hydroxylated monoclinic HfO2(-111), with 2.3 terminal OH and 2.3 bridging OH per nm², reaction O-[C3H9Si]* + MoO2Cl2 → O-MoO2Cl* + [C3H9Si]Cl at a full inhibitor layer of (dimethylamino)trimethylsilane (bound by SiMe3(NMe2) + H* → SiC3H9* + C2H7N; 3.1 per nm²), 1.31 nm² cell by HSE06-D3(BJ)//r²SCAN+rVV10 (remark: not checked against measurements) -> E(adsorbed products) − E(separated reactants) -1.27 eV, overall reaction energy, separated reactants to separated products -0.98 eV